{"compound": "Ta3Ti3Si4", "space_group": "Amm2", "system": "(0 1 1) surface plane, outermost layer Si, subsurface Ti, Ti, Si, Ta, Si and Ta", "method": "DFT-r2SCAN", "work function Φ [eV]": 4.34}
{"compound": "Ga0.75Fe0.25P", "space_group": "F-43m", "system": "random alloy", "method": "DFT-r2SCAN", "formation energy per atom [eV/atom]": -0.34}
{"compound": "Ca2SiS4 (calcium thiosilicate)", "space_group": "Pnma", "system": "P substitutional on Si", "method": "r2SCAN with HSE06 band edges", "number of unpaired electrons (q = +1)": 0.00, "number of unpaired electrons (q = -1)": 0.00, "number of unpaired electrons (q = -2)": 1, "number of unpaired electrons (q = -3)": 0.00}
{"compound": "SrV2O2F8", "space_group": "C2/m", "method": "DFT-HSE06", "computed bandgap in the monolayer limit [eV]": 5.55}